Simulation summary

r2SCAN predicts that Ga substituting for Au (14-fold site) in Ca3ScAu4 (P4/mmm) (1 in 16) (remark: doubtful: the k-mesh, or the interpolation on it, may be too coarse) has a lattice parameter along the a axis of 3.522 angstrom and a lattice parameter c of 14.43 angstrom.
r2SCAN predicts that a neutral Oᵢ center in CuInNi₄ (F4̄3m) (calculated in a cell of 24 atoms) (remark: not the ground state; doubtful) has a maximum host-atom displacement of 0.405 angstrom.
LDA gives a slab cut parallel to the (101̄0) plane of BiMg₅ (~8 Å thick ({11-20} of the parent hexagonal lattice), outermost Mg replaced by In) a work function of 4.0 eV.
PBEsol+D3(BJ) predicts that a (100)-oriented surface of beta-BH₄K (t_film = 7.0 Å) has an electron affinity χ of 0.7 eV.